When an In atom (with a share of the trapped electrons; neighbours O at 2.15, 2.20, 2.31 and 2.42 Å; nearest metal In at 2.81 Å; 1.83 Å from the defect) at an O vacancy (charge 0; the missing O was bonded to 2 In and 2 Zn; nearest metals In at 1.3 Å, In at 1.8 Å, Zn at 2.3 Å, Zn at 2.7 Å and Ga at 3.5 Å) in amorphous 2:1:1 indium-gallium-zinc oxide is calculated with HSE06 ΔSCF on r²SCAN geometries (remark: not checked against measurements; a learned potential made the glass; includes a lasting rearrangement of the glass), the core-level In 3d binding-energy shift (relative to its element's mean in the defect-free film) is 0.13 eV. We ran HSE06 ΔSCF on r²SCAN geometries on an In atom (with a share of the trapped electrons; neighbours O at 2.06, 2.15 and 2.49 Å; nearest metal Zn at 2.56 Å; 1.89 Å from the defect) at an O vacancy holding one H (charge -1; as H on metal; the missing O was bonded to 1 In and 2 Zn; nearest metals Zn at 1.2 Å, In at 1.9 Å, Zn at 2.1 Å, Ga at 3.1 Å and Zn at 3.7 Å) in amorphous InGaZnO4 of low density (5.53 g/cm³) (remark: not checked against measurements; a learned potential made the glass; metals trap two of the electrons, and in HSE06 such forms are almost never as stable as charge +1; includes a lasting rearrangement of the glass; without the cell's charged background, about 0.2 eV higher per unit of positive charge) and found that its core-level In 3d binding-energy shift (relative to its element's mean in the defect-free film) is -0.42 eV. When an In atom (neighbours O at 2.01, 2.09, 2.09, 2.41 and 2.41 Å; nearest metal In at 3.14 Å; 2.48 Å from the defect) at an O vacancy (charge +2; the missing O was bonded to 2 In, 1 Ga and 1 Zn; nearest metals Zn at 1.9 Å, In at 2.3 Å, In at 2.5 Å, Ga at 2.5 Å and Ga at 3.6 Å) in amorphous In-Ga-Zn oxide (In:Ga:Zn = 10:1:1) is calculated with r²SCAN ΔSCF (remark: not checked against measurements; a learned potential made the glass; without the cell's charged background, about 0.2 eV higher per unit of positive charge), the core-level In 3d binding-energy shift (relative to its element's mean in the defect-free film) is 0.56 eV. We ran LAK ΔSCF on r²SCAN geometries on an In atom (with a share of the trapped electrons; neighbours O at 2.07, 2.11 and 2.14 Å; H at 2.40 Å; nearest metal In at 2.79 Å; 2.09 Å from the defect) at an O vacancy holding one H (charge -1; as H on metal; the missing O was bonded to 2 In and 2 Zn; nearest metals Zn at 2.0 Å, Zn at 2.1 Å, In at 2.1 Å, In at 2.3 Å and In at 3.7 Å) in amorphous 5:1:6 indium-gallium-zinc oxide (remark: not checked against measurements; a learned potential made the glass; metals trap two of the electrons, and in HSE06 such forms are almost never as stable as charge +1; includes a lasting rearrangement of the glass; without the cell's charged background, about 0.2 eV higher per unit of positive charge) and found that its core-level In 3d binding-energy shift (relative to its element's mean in the defect-free film) is -0.20 eV. When an In atom (with a share of the trapped electrons; neighbours O at 2.16, 2.26, 2.29 and 2.44 Å; nearest metal Ga at 2.71 Å; 1.89 Å from the defect) at an O vacancy (charge 0; the missing O was bonded to 1 In and 2 Ga; nearest metals Ga at 1.5 Å, In at 1.9 Å, Ga at 2.4 Å, Ga at 2.7 Å and Ga at 3.5 Å) in amorphous In-Ga oxide (In:Ga = 3:1) is calculated with r²SCAN ΔSCF (remark: not checked against measurements; a learned potential made the glass), the core-level In 3d binding-energy shift (relative to its element's mean in the defect-free film) is -0.26 eV. When an In atom (bonded to 4 O at 2.14 to 2.29 Å and 1 Zn at 2.60 Å; 2.2 Å from the defect's centre; 4.6 Å into the amorphous In3GaZn2O8 from the interface) at an O vacancy (charge 0; 2.8 Å into the amorphous In3GaZn2O8 from the interface) in a stack of amorphous Al2O3 on amorphous In3GaZn2O8 is calculated with HSE06 ΔSCF (remark: atoms' shifts narrowly missed their lab check; one small model of the interface; includes a wider rearrangement of the stack), the core-level In 3d binding-energy shift (relative to the mean line inside the amorphous In3GaZn2O8 without the defect) is -0.80 eV. When an In atom (with a share of the trapped electrons; neighbours O at 2.08, 2.09, 2.34 and 2.46 Å; nearest metal Ga at 2.62 Å; 2.65 Å from the defect) at interstitial H (charge -1; as a hydroxyl; nearest metals Zn at 2.4 Å, Zn at 2.5 Å, In at 2.6 Å, In at 2.6 Å and In at 2.7 Å) in amorphous In-Ga-Zn oxide (In:Ga:Zn = 2:1:3) is calculated with HSE06 ΔSCF on r²SCAN geometries (remark: not checked against measurements; a learned potential made the glass; metals trap two of the electrons, and in HSE06 such forms are almost never as stable as charge +1; includes a lasting rearrangement of the glass; without the cell's charged background, about 0.2 eV higher per unit of positive charge), the core-level In 3d binding-energy shift (relative to its element's mean in the defect-free film) is -0.02 eV. We ran LAK ΔSCF on r²SCAN geometries on an In atom (neighbours O at 2.04, 2.15, 2.16 and 2.29 Å; H at 1.85 Å; nearest metal In at 3.22 Å; 1.85 Å from the defect) at an O vacancy holding one H (charge +1; as H on metal; the missing O was bonded to 2 In, 1 Ga and 1 Zn; nearest metals In at 2.0 Å, In at 2.2 Å, Ga at 2.3 Å, Zn at 2.9 Å and Ga at 3.3 Å) in amorphous 3:1:2 indium-gallium-zinc oxide (remark: not checked against measurements; a learned potential made the glass; without the cell's charged background, about 0.2 eV higher per unit of positive charge) and found that its core-level In 3d binding-energy shift (relative to its element's mean in the defect-free film) is 0.03 eV. When an In atom (bonded to 3 O at 2.06 to 2.19 Å and 1 N at 2.16 Å; bonded to the added N; 1.0 Å into the amorphous Al2O3 from the interface) at an O vacancy with added N (charge -1; 2.6 Å into the amorphous Al2O3 from the interface) in a stack of amorphous InGaZnO4 capped with amorphous Al2O3 is calculated with PBEsol ΔSCF on HSE06 geometries (remark: atoms' shifts narrowly missed their lab check; one small model of the interface; includes a wider rearrangement of the stack; the band offset between the layers probably has the wrong sign), the core-level In 3d binding-energy shift (relative to the mean line inside the amorphous InGaZnO4 without the defect) is 0.31 eV, the initial-state part of the In 3d shift (relative to the mean line inside the amorphous InGaZnO4 without the defect) is 0.24 eV and the final-state (screening) part of the In 3d shift (relative to the mean line inside the amorphous InGaZnO4 without the defect) is 0.07 eV. We ran r²SCAN ΔSCF on an In atom (with a share of the trapped electrons; neighbours O at 2.09, 2.30 and 2.31 Å; nearest metal Zn at 2.66 Å; 1.48 Å from the defect) at an O vacancy (charge 0; the missing O was bonded to 2 In and 2 Zn; nearest metals In at 1.5 Å, Zn at 1.9 Å, In at 2.6 Å, Zn at 3.0 Å and Zn at 3.0 Å) in amorphous InZnO_x (In/Zn = 1/2) (remark: not checked against measurements; a learned potential made the glass) and found that its core-level In 3d binding-energy shift (relative to its element's mean in the defect-free film) is 0.15 eV. We ran HSE06 ΔSCF on r²SCAN geometries on an In atom (with a share of the trapped electrons; neighbours O at 2.13, 2.21, 2.22 and 2.42 Å; nearest metal Ga at 2.69 Å; 2.03 Å from the defect) at an O vacancy (charge 0; the missing O was bonded to 1 In, 1 Ga and 1 Zn; nearest metals Ga at 1.4 Å, Zn at 2.0 Å, In at 2.0 Å, In at 3.3 Å and Zn at 3.4 Å) in amorphous 2:3:1 indium-gallium-zinc oxide (remark: not checked against measurements; a learned potential made the glass) and found that its core-level In 3d binding-energy shift (relative to its element's mean in the defect-free film) is -0.32 eV. We ran HSE06 ΔSCF on r²SCAN geometries on an In atom (neighbours O at 2.08, 2.09, 2.11, 2.13 and 2.16 Å; nearest metal Zn at 3.12 Å; 2.65 Å from the defect) at interstitial H (charge +1; as a hydroxyl; nearest metals Zn at 2.4 Å, In at 2.5 Å, Zn at 2.6 Å, In at 2.7 Å and Zn at 2.7 Å) in amorphous In-Zn oxide (In:Zn = 1:1) (remark: not checked against measurements; a learned potential made the glass; includes a lasting rearrangement of the glass; without the cell's charged background, about 0.2 eV higher per unit of positive charge) and found that its core-level In 3d binding-energy shift (relative to its element's mean in the defect-free film) is 0.19 eV. We ran LAK ΔSCF on r²SCAN geometries on an In atom (with a share of the trapped electrons; neighbours O at 2.13, 2.19, 2.28 and 2.61 Å; nearest metal In at 3.04 Å; 1.51 Å from the defect) at an O vacancy (charge 0; the missing O was bonded to 3 In; nearest metals In at 1.5 Å, In at 1.8 Å, In at 3.0 Å, In at 3.6 Å and In at 3.7 Å) in amorphous In2O3 (remark: not checked against measurements; a learned potential made the glass) and found that its core-level In 3d binding-energy shift (relative to its element's mean in the defect-free film) is -0.10 eV. When an In atom (with a share of the trapped electrons; neighbours O at 2.10, 2.17, 2.20, 2.22 and 2.28 Å; nearest metal In at 2.94 Å; 3.91 Å from the defect) at interstitial H (charge -1; as a hydroxyl; nearest metals In at 2.6 Å, Zn at 2.7 Å, In at 2.7 Å, In at 2.7 Å and Zn at 2.8 Å) in amorphous In-Zn oxide (In:Zn = 2:1) is calculated with HSE06 ΔSCF on r²SCAN geometries (remark: not checked against measurements; a learned potential made the glass; it may ionize in a larger cell; metals trap two of the electrons, and in HSE06 such forms are almost never as stable as charge +1; without the cell's charged background, about 0.2 eV higher per unit of positive charge), the core-level In 3d binding-energy shift (relative to its element's mean in the defect-free film) is -0.57 eV. When an In atom (with a share of the trapped electrons; neighbours O at 2.14, 2.26, 2.36 and 2.56 Å; nearest metal Ga at 2.58 Å; 4.13 Å from the defect) at interstitial H (charge -1; as a hydroxyl; nearest metals Ga at 2.6 Å, Ga at 2.6 Å, Ga at 2.7 Å, Ga at 2.8 Å and Ga at 2.8 Å) in amorphous InGaO_x (In/Ga = 1/5) is calculated with HSE06 ΔSCF on r²SCAN geometries (remark: not checked against measurements; a learned potential made the glass; metals trap two of the electrons, and in HSE06 such forms are almost never as stable as charge +1; includes a lasting rearrangement of the glass; without the cell's charged background, about 0.2 eV higher per unit of positive charge), the core-level In 3d binding-energy shift (relative to its element's mean in the defect-free film) is -0.23 eV. When an In atom (with a share of the trapped electrons; neighbours O at 2.12, 2.14, 2.27 and 2.38 Å; nearest metal Zn at 2.61 Å; 5.52 Å from the defect) at interstitial H (charge -1; as a hydroxyl; nearest metals In at 2.3 Å, Zn at 2.4 Å, Zn at 2.6 Å, In at 2.7 Å and Zn at 2.7 Å) in amorphous InZnO_x (In/Zn = 1/3) is calculated with HSE06 ΔSCF on r²SCAN geometries (remark: not checked against measurements; a learned potential made the glass; it may ionize in a larger cell; metals trap two of the electrons, and in HSE06 such forms are almost never as stable as charge +1; without the cell's charged background, about 0.2 eV higher per unit of positive charge), the core-level In 3d binding-energy shift (relative to its element's mean in the defect-free film) is -0.99 eV. We ran HSE06 ΔSCF on r²SCAN geometries on an In atom (with a share of the trapped electrons; neighbours O at 2.13, 2.13 and 2.49 Å; nearest metal In at 2.95 Å; 2.92 Å from the defect) at interstitial H (charge -1; as a hydroxyl; nearest metals In at 2.7 Å, In at 2.7 Å, In at 2.9 Å, In at 3.0 Å and Ga at 3.0 Å) in amorphous In-Ga-Zn oxide (In:Ga:Zn = 3:1:1) (remark: not checked against measurements; a learned potential made the glass; metals trap two of the electrons, and in HSE06 such forms are almost never as stable as charge +1; without the cell's charged background, about 0.2 eV higher per unit of positive charge) and found that its core-level In 3d binding-energy shift (relative to its element's mean in the defect-free film) is -0.09 eV. When an In atom (neighbours O at 2.06, 2.18, 2.21, 2.34 and 2.52 Å; H at 1.76 Å; nearest metal Ga at 3.25 Å; 1.76 Å from the defect) at interstitial H (charge -1; as H on metal; nearest metals In at 1.8 Å, In at 2.2 Å, Ga at 2.3 Å, In at 2.6 Å and Ga at 3.5 Å) in amorphous InGaO_x (In/Ga = 2/1) is calculated with r²SCAN ΔSCF (remark: not checked against measurements; a learned potential made the glass; usually not the lowest form at this charge; without the cell's charged background, about 0.2 eV higher per unit of positive charge), the core-level In 3d binding-energy shift (relative to its element's mean in the defect-free film) is -0.06 eV. When an In atom (with a share of the trapped electrons; neighbours O at 2.08, 2.14 and 2.16 Å; nearest metal In at 2.73 Å; 2.53 Å from the defect) at interstitial H (charge -1; as a hydroxyl; nearest metals Ga at 2.3 Å, In at 2.5 Å, In at 2.8 Å, In at 3.1 Å and In at 3.4 Å) in amorphous InGaO_x (In/Ga = 1/1) is calculated with LAK ΔSCF on r²SCAN geometries (remark: not checked against measurements; a learned potential made the glass; metals trap two of the electrons, and in HSE06 such forms are almost never as stable as charge +1; includes a lasting rearrangement of the glass; without the cell's charged background, about 0.2 eV higher per unit of positive charge), the core-level In 3d binding-energy shift (relative to its element's mean in the defect-free film) is -0.83 eV. When an In atom (with a share of the trapped electrons; neighbours O at 2.11, 2.23, 2.27 and 2.32 Å; nearest metal Zn at 2.53 Å; 2.53 Å from the defect) at interstitial H (charge -1; as a hydroxyl; nearest metals Zn at 2.3 Å, In at 2.5 Å, In at 2.6 Å, In at 2.6 Å and In at 2.8 Å) in amorphous 4:1:1 indium-gallium-zinc oxide is calculated with HSE06 ΔSCF on r²SCAN geometries (remark: not checked against measurements; a learned potential made the glass; it may ionize in a larger cell; metals trap two of the electrons, and in HSE06 such forms are almost never as stable as charge +1; without the cell's charged background, about 0.2 eV higher per unit of positive charge), the core-level In 3d binding-energy shift (relative to its element's mean in the defect-free film) is -0.69 eV. When an In atom (with a share of the trapped electrons; neighbours O at 2.11, 2.14 and 2.20 Å; nearest metal Ga at 2.69 Å; 3.51 Å from the defect) at interstitial H (charge -1; as a hydroxyl; nearest metals Ga at 2.5 Å, In at 2.6 Å, Ga at 2.6 Å, In at 2.8 Å and Ga at 2.9 Å) in amorphous InGaO_x (In/Ga = 1/2) is calculated with r²SCAN ΔSCF (remark: not checked against measurements; a learned potential made the glass; metals trap two of the electrons, and in HSE06 such forms are almost never as stable as charge +1; includes a lasting rearrangement of the glass; without the cell's charged background, about 0.2 eV higher per unit of positive charge), the core-level In 3d binding-energy shift (relative to its element's mean in the defect-free film) is -0.05 eV. We ran HSE06 ΔSCF on an In atom (bonded to 4 O at 1.95 to 2.20 Å; 3.1 Å from the defect's centre; 0.7 Å into the amorphous SiO2 from the interface) at an O vacancy with added H (charge +3; 1.2 Å into the amorphous InGaZnO4 from the interface) in a stack of amorphous InGaZnO4 capped with amorphous SiO2 (remark: atoms' shifts narrowly missed their lab check; one small model of the interface; includes a wider rearrangement of the stack; atoms move off their sites; the passivant doesn't stay bonded at the defect; includes this model's interface dipole) and found that its core-level In 3d binding-energy shift (relative to the mean line inside the amorphous InGaZnO4 without the defect) is 1.92 eV.